Compound; Space group; Method; Result
ordered In₀.₂Al₀.₈P₀.₄As₀.₆; #8; HSE06 hybrid DFT; theoretical direct gap Eg,dir 2.633 eV
ordered ScPt₂Si₀.₅Ge₀.₅; #38; HSE06 hybrid DFT; "aggregate compressional wave velocity VP 4.775 km s⁻¹; isotropic aggregate VS 2.473 km s⁻¹; Debye temperature ΘD from the average sound velocity 325.9 K"